First-principles data

r2SCAN meta-GGA predicts that TaNb6Al (space group Pmm2) has a calculated band gap of 0.00 eV. r2SCAN meta-GGA gives TiPt2Zn (space group Fm-3m) a formation enthalpy of -0.82 eV per atom. r2SCAN, an upper bound gives cubic strontium titanate (space group Pm-3m) a stabilisation energy of the polar phase relative to the non-polar reference of 0.0 meV/atom and an energy barrier for polarization reversal of 0.0 meV/atom. r2SCAN meta-GGA predicts that Ag2CuTaTe4(100) surface (space group P-42m) has an ionization potential of 4.45 eV. r2SCAN+rVV10 gives BeCd2ZnAs8 (space group P-1) a bulk elastic modulus of 57 GPa. r2SCAN meta-GGA gives AgGa2Si2As5 (space group P21) a volume of 22.4 Å^3/atom. r2SCAN meta-GGA gives Pt5P5HS5Cl2(010) surface (space group Pc) a surface energy of 1.07 J/m². r2SCANh gives Li5Nb5WO18 (space group P1) a volume of 11.6 Å^3/atom. r2SCAN meta-GGA gives LaSiSb (space group Cmcm) a volume of 26.9 Å^3/atom. HSE06 hybrid DFT predicts that CaHfN2 (space group R-3m) has a calculated direct gap Eg^dir of 2.31 eV. r2SCAN+rVV10 gives the (111) face of zinc diselenite (ZnSe2O5) (space group Pbcn) (remark: perhaps lowered by a distortion) a surface energy of 0.50 J/m². Boltzmann equation in r2SCAN predicts that InP8N14 (space group Pmm2) (temperature: 300) has an orientation-averaged phonon thermal conductivity at 300 K from r²SCAN Boltzmann transport calculations of 22.88 W m-1 K-1, an average frequency-normalised phonon broadening at 300 K at the r2SCAN level of 0.6 % and a ratio of coherence conductivity κc to total lattice thermal conductivity κL at 300 K (BTE with the r2SCAN functional) of 1.41 %. anisotropic Eliashberg theory in r2SCAN gives palladium triphosphide (PdP3) (space group Im-3) (spin-orbit: if heavy) an anisotropic Migdal–Eliashberg critical temperature Tc (r²SCAN, SOC-corrected where applicable) of 7.7 K. the Boltzmann equation for a metal (on r2SCAN's electron-phonon coupling, with PBEsol's spin-orbit correction) predicts that TaIr2 (space group I41/amd) (spin-orbit: if heavy) has a phonon-limited electrical resistivity at 300 K (r2SCAN, including any spin-orbit correction) of 37.55 uOhm cm, a ρph(300 K) along the best-conducting direction (r2SCAN, SOC-corrected where applicable) of 27.64 uOhm cm, a resistivity along the most resistive direction divided by that along the least resistive (r²SCAN, any spin-orbit correction included) of 4.80, an electronic mean free path ℓ at T = 300 K from r²SCAN, with any spin–orbit coupling correction included of 7.1 nm, a τ_Drude(300 K) of 14.0 fs and an electrical resistivity of a square nanowire 8 nm wide at 300 K (r2SCAN, with any SOC correction) of 41.1 uOhm cm. r2SCAN meta-GGA predicts that Sc2H2S (space group P-3m1) has a magnetization M of 0.00 μB/atom. Boltzmann equation in PET-MAD, on a structure that the potential relaxed and DFT didn't predicts that HfSnO4 (space group Cmmm) (temperature: 300) has a mean LTC at 300 K (phonon Boltzmann equation, machine-learned force field) of 32.08 W m-1 K-1, a phonon thermal conductivity in the direction of highest conductivity at 300 K from Boltzmann transport calculations with an ML potential of 44.88 W m-1 K-1, a MLIP-BTE phonon thermal conductivity at 300 K, minimised over all directions of 24.72 W m-1 K-1, a κL,max/κL,min at 300 K (MLIP, BTE) of 1.82, a direction-averaged LTC in the isotopically pure limit at 300 K (MLP-based phonon BTE) of 32.73 W m-1 K-1 and a mean relative phonon linewidth at 300 K (BTE, machine-learning potential) of 1.03 %.